First-principles data

| Crystal | Space group | Case | Functional | Remark | Result | experimental value |
|---|---|---|---|---|---|---|
| Sc3SiSe | - | (100) film, about 15 Å thick (on the ordered crystal's own axes), with Fe for the outermost Sc | r²SCAN | doubtful | work function Φ 4.31 eV | - |
| WV<sub>8</sub>(101) surface | #139 | 11.3 Å film | SG4 | - | work function Φ 3.82 eV | - |
| germanium(II) telluride (GeTe) | #19 | freestanding sheet, 1 layer | LDA | - | electron affinity 3.77 eV | GeTe (R3m): electron affinity = 4.2 eV (2e+20 carriers per cm³, from Al-Al2O3-GeTe junction, tunnelling) |
| Rh4Cu | I4/m | - | MACE-MPA-0 (machine-learned potential) | - | second-order elastic constant C<sub>44</sub> 135.7 GPa; ν (Hill average) 0.308; polycrystalline longitudinal elastic wave velocity v<sub>l</sub> 5.705 km/s; transverse acoustic velocity v<sub>T</sub> in polycrystalline form 3.007 km/s; θ<sub>D</sub>^el 418.5 K | - |
| SrCrF6 | R-3m | (11-20) surface, 10.7 Å film | r²SCAN | - | ionization energy 8.05 eV | - |
| Zr<sub>3</sub>Hf<sub>4</sub>C<sub>2</sub>N<sub>5</sub> | #107 | - | WC | doubtful: it includes the strain energy of another functional's geometry | enthalpy of formation -1.90 eV atom⁻¹ | - |
| Cu<sub>3</sub>CaSiGe<sub>3</sub>O<sub>12</sub> | #148 | - | PBEsol+U | doubtful: it includes the strain energy of another functional's geometry | CaCu<sub>3</sub>Ge<sub>4</sub>O<sub>12</sub>–CaCu<sub>3</sub>Si<sub>4</sub>O<sub>12</sub> mixing energy (Im-3 endmembers as reference) 8.116 meV per atom | - |
| Cu<sub>3</sub>SrO<sub>4</sub> | #65 | - | r²SCAN | - | atomic volume 13.3 Å³/atom | - |
| InPd<sub>3</sub>(100) surface | #59 | 9.2 Å film | HSE06 | - | calculated VBM–CBM gap 0.00 eV | - |
| AgW<sub>6</sub> | #148 | - | HSE06 | - | calculated VBM–CBM gap 0.00 eV | - |
| Sr2HfS4 | Pbam | - | r²SCAN | - | lattice constant a 7.339 Å; b-axis length 11.94 Å; lattice parameter c 3.992 Å | - |
| WTiP<sub>2</sub> | #164 | Zr<sub>W</sub>, 1 in 9 | r²SCAN | - | average DOS within approximately ±0.4 eV of the Fermi level 0.491 states/eV per atom | - |
| ZrTl<sub>2</sub>Br<sub>6</sub> | #148 | In<sub>Tl</sub>, 1 in 8 | LDA | - | calculated largest energy gap near the Fermi level 2.247 eV; calculated gap between the highest occupied and lowest unoccupied levels 2.247 eV | - |
| CuPdHf<sub>4</sub> | #123 | neutral Pd<sub>Cu</sub>, 54-atom cell, from the pure elements | MS-PBEl | doubtful: it includes the strain energy of another functional's geometry | ΔE<sub>f</sub> -1.12 eV | - |
| Ru<sub>3</sub>Ca<sub>2</sub>O<sub>8</sub> | #1 | P<sub>O</sub> (site 7 of 8), 1 in 16 | PBEsol | doubtful: the moment doesn't fit the electron count, so bands are partly filled on this k-mesh | average DOS within approximately ±0.4 eV of the Fermi level 0.491 states/eV per atom; spin polarization near E<sub>F</sub> 4.96 %; total magnetization of the cell 1.15 μ_B; largest single-site spin moment (m<sub>max</sub>) 0.862 μ_B | - |
| MgLa2PtO6 | P21/c | Cu substituting for Mg, 1 in 4 | PBEsol | - | total magnetization of the cell 1 μ_B; largest single-site spin moment (m<sub>max</sub>) 0.531 μ_B | - |
| AgBaTeF | #129 | Cd<sub>Ag</sub>, 25% Cd | r²SCAN | doubtful: the moment doesn't fit the electron count, so bands are partly filled on this k-mesh | total magnetization of the cell 0.793 μ_B; largest single-site spin moment (m<sub>max</sub>) 0.227 μ_B | - |
| Fe<sub>3</sub>VSc<sub>4</sub>O<sub>12</sub> | #2 | - | HSE06 | - | magnetic moment 0.75 μB/atom | - |
| Zn<sub>2</sub>AgY<sub>3</sub>(101) surface | #123 | 6.7 Å film | r2SCAN+D3(BJ)-ATM | - | work function Φ 3.40 eV | - |
| IrFeRuSi(110) surface | #216 | 4.2 Å film | HSE06 | - | magnetic moment 1.28 μB/atom | - |
| Ga<sub>2</sub>Sr<sub>3</sub>P<sub>4</sub> | #15 | Hg<sub>Ga</sub>, 1 in 8 | vdW-DF3-opt1 | doubtful: it includes the strain energy of another functional's geometry | substitutional energy 1.55 eV | - |
| Mn<sub>2</sub>FeS<sub>4</sub> | #8 | Zn<sub>Mn</sub> (6-fold site), 1 in 8 | PBEsol | doubtful | lattice constant a 11.86 Å; b-axis length 6.758 Å; lattice parameter c 6.817 Å; average distance from the impurity site to the 6 nearest atoms 2.440 Å; ΔV/V (per-atom volumes) 0.926 % | - |
| SnBa<sub>3</sub>Cl<sub>2</sub>(001) surface | #71 | 13.7 Å film | HSE03 | doubtful: this k-mesh is coarse for a metal | electron affinity 1.33 eV | - |
| LaH<sub>2</sub>Cl | #166 | freestanding sheet, 1 layer | rVV10 | - | energy of cleavage 0.26 J/m2 | - |
| chalcopyrite zinc tin diphosphide | - | Ni<sub>Sn</sub>, 1 in 10 | PBEsol | doubtful | total magnetization of the cell 0.201 μ_B; largest single-site spin moment (m<sub>max</sub>) 0.071 μ_B | - |
| CuIrCa<sub>4</sub>(001) surface | #15 | 5.3 Å film | r²SCAN | - | surface energy 0.46 J/m2 | - |
| Ga6Al2AsSb7 | P3m1 | neutral Ga vacancy (site 2 of 6), 48-atom cell | r²SCAN | doubtful: the moment doesn't fit the electron count, so bands are partly filled on this k-mesh | total magnetization of the cell 0.778 μ_B; largest single-site spin moment (m<sub>max</sub>) 0.158 μ_B | - |
| Ga<sub>4</sub>In<sub>3</sub>P<sub>5</sub>As<sub>2</sub> | #8 | - | TASK | - | calculated largest energy gap near the Fermi level 1.308 eV; calculated gap between the highest occupied and lowest unoccupied levels 1.308 eV | - |
| Sc2S2Se | Immm | (100) surface, 7.4 Å film | r²SCAN | - | surface energy 0.98 J/m2 | - |
| VNb<sub>2</sub>Si<sub>2</sub> | #127 | neutral C<sub>i</sub>, 30-atom cell | HSE06 | - | average DOS within approximately ±0.4 eV of the Fermi level 0.474 states/eV per atom | - |
| CuIrBa<sub>2</sub>S<sub>4</sub>O<sub>2</sub> | #12 | - | N12 | doubtful: it includes the strain energy of another functional's geometry | enthalpy of formation -0.99 eV atom⁻¹ | - |
| zinc diarsenide (ZnAs<sub>2</sub>) | #14 | (001) face, 11.7 Å film | HSE06 | - | electron affinity 4.62 eV | - |